Calculated properties

compound  space group  case  theory  remark  result
Ni2TiAl intermetallic  Fm-3m, no. 225  (100) surface, 2 Ni termination above TiAl  r²SCAN  -  workfunction 4.59 eV
(001) hafnium titanate surface  P-1, no. 2  O termination above O and Hf, from the bulk band edges  HSE  -  ionization potential 8.78 eV
Pd5CdP (palladium cadmium phosphide)  P4/mmm, no. 123  (001) surface, PdCd termination above 2 Pd  r²SCAN  -  workfunction 4.46 eV
rutile germanium(IV) oxide  -  Ag hopping between interstitial positions, 2+ charge state, unpaired electrons: 1  HSE  this method missed its lab check  diffusion barrier along [0 0 1] 0.34 eV
(110) chromium(V) fluoride surface  Pbcm, no. 57  F termination above 2 F, from the bulk band edges  HSE  -  ionization potential 10.98 eV
Sr2RhRuO6 (strontium rhodium ruthenium oxide)  R-3, no. 148  (10-14) surface, a half-occupied layer of O termination above a half-occupied layer of O and Sr2RhRuO2  r²SCAN  -  Δz of surface O (positive away from the slab center) -0.22 Å
(11-1) Cu2HgSSiTe3 surface  Cm, no. 8  a half-occupied layer of Hg termination above S, from the bulk band edges  r2SCAN+rVV10  -  ionization potential 4.68 eV
Ba2Ga6O11 (barium gallium oxide)  Pnnm, no. 58  Va_Ba defect, site 4g at 0.03 0.15 0  HSE  further charges may be stable  E(-/2-) - E_VBM 0.69 eV; E_CBM - E(-/2-) 3.84 eV
m-zirconium(IV) oxide  -  F_i–Sr_Zr pair  HSE  Sr_Zr–F_i(-1) can rearrange into a lower defect; the host may rearrange around Sr_Zr–F_i(-1); Sr_Zr–F_i can rearrange into a lower defect; the host may rearrange around Sr_Zr(0); F_i can rearrange into a lower defect  E_bind ((Sr_Zr–F_i)⁻ from Sr_Zr⁰ + F_i⁻, positive if bound) 2.28 eV
K2ZrSi3O9  P63/m  self-trapped hole  r²SCAN  -  energy gain upon self-trapping 0.95 eV; trap level above the valence band edge 2.51 eV; energy cost of the lattice distortion 1.56 eV; migration barrier 0.43 eV
6H-rubidium magnesium trifluoride  -  Va_F defect, site 6h at 0.52 0.04 0.25  r2SCAN with HSE06 band edges  further charges may be stable  emission linewidth at 300 K for hole capture by the 0 charge state 0.78 eV
calcium thiocyanate  C2/c, no. 15  Va_Ca defect  r2SCAN with HSE06 band edges  -  zero-phonon transition energy for electron capture by the q = -1 defect 2.86 eV; lattice relaxation energy for electron capture by the -1 charge state 0.85 eV; average phonon energy for electron capture in charge state -1 57 meV; classical activation energy for non-radiative electron capture by a centre of charge -1 1.20 eV; vertical emission energy for radiative electron capture by the -1 state 2.02 eV; emission linewidth at 300 K for electron capture by the -1 charge state 0.58 eV
BaZrSi2O7  P21/c  (010) surface, ending in Zr over Ba  r²SCAN  -  Δz of surface Zr (positive away from the slab center) -0.56 Å
HfV2O7  Pa-3  Si on V's site  HSE  further charges may be stable  E(+/0) - E_VBM 0.36 eV; E_CBM - E(+/0) 3.78 eV; E(0/-) - E_VBM 0.99 eV; E_CBM - E(0/-) 3.15 eV
Nb4CuSi (niobium copper silicide)  P4/mcc, no. 124  (100) surface, a half-occupied layer of Cu termination above Nb  r²SCAN  -  workfunction 4.08 eV
PrCuGe2 (praseodymium copper germanide)  Cmcm, no. 63  (001) surface, PrCuGe2 termination above PrCuGe2  r²SCAN  -  Δz of surface Pr (positive away from the slab center) -0.14 Å; Δz of surface Cu (positive away from the slab center) -0.10 Å; Δz of surface Ge (positive away from the slab center) 0.02 Å